First-principles data

bare, unpassivated (100) TiN, N atom (in C4H13N2Si; bonded to 2 C and Si) of the adsorbed product of the step SiH(NMe2)3 → SiH(NMe2)2* + NMe2*, adsorption density 0.86 nm⁻² by r²SCAN ΔSCF on r²SCAN+rVV10 geometries (remark: its lab check passed, but had no case like this; the program warned about the relaxation's electronic state; the product may have lower forms) -> initial-state part of the N 1s shift (relative to the substrate's own line) -0.14 eV